Simulation summary

crystal, symmetry, method, remark, ΔH_mix relative to NiAlPb (F4̄3m) and PdAlPb (F4̄3m) [meV/atom]
Ni-Pd-Al-Pb compound Ni₃PdAl₄Pb₄, P4̄3m, DFT-r2SCAN, doubtful, 3.352